First-principles data

With DFT (r2SCAN), we obtain for MgZrB2O6 (space group C2/c) an average volume per atom of 9 A^3/atom.